{"compound": "orthorhombic ordered In0.25Al0.75P0.75Sb0.25", "space_group": "Pmm2, #25", "system": "(001) biaxial strain, ε = +1.5%", "method": "HSE06", "volume per atom [Å³/atom]": 24.1}
{"compound": "tetragonal potassium niobium oxide", "method": "TPSSh", "calculated minimum vertical band gap [eV]": 3.329}
{"compound": "RbKCaH4", "space_group": "I4mm", "method": "LDA", "reciprocal of the direction-averaged inverse hole effective mass [m_0]": 1.302, "Hill-averaged shear modulus GH [GPa]": 14.59, "VRH-averaged elastic modulus E [GPa]": 36.85, "stiffness matrix element C11 [GPa]": 53.36, "stiffness matrix element C12 [GPa]": 9.99}
{"compound": "rhombohedral SrCaNI", "space_group": "R-3m, #166", "method": "PET-OMAD-S+D3(BJ) (machine-learned potential)", "stiffness matrix element C44 [GPa]": 35.09, "Poisson's ratio νH in the Hill approximation": 0.233, "polycrystalline longitudinal sound velocity [km s⁻¹]": 4.617, "polycrystalline transverse sound velocity [km s⁻¹]": 2.724, "Debye temperature from elastic wave velocities [K]": 316.4}